Compound & Case & Functional & Remark & NQCC C_Q for Ga-71 [MHz] \\
\hline
amorphous InGaZnO4 & Ga atom (bonded to 4 O; 1.62 Å from the defect) at an O vacancy (charge +2; the missing O was bonded to 2 Ga and 1 Zn; nearest metals Ga at 1.6 Å, Zn at 1.9 Å, Zn at 2.5 Å, Ga at 2.8 Å and Zn at 3.1 Å) & HSE06 on r²SCAN geometries & such values missed their lab check; a learned potential made the glass; includes a lasting rearrangement of the glass & -15.9 \\